Formula; Symmetry; Case; Functional; Theoretical minimum vertical band gap [eV]; lab value
Cs4Li4Te3Se; I4mm; -; DD-r2SCANH; 3.973; -
AgAsF4; P4/mmm; -; TASK; 2.512; -
rutile GeO2; P42/mnm; uniaxial [001] strain of +2%, laterally clamped; DFT-HSE06; 3.300; unstrained GeO2 (rutile, P42/mnm): band gap 4.6 eV
rhombohedral Al4C3; -; under biaxial strain of +2% in the (10-10) plane, other dimensions fixed; TASK; 2.698; -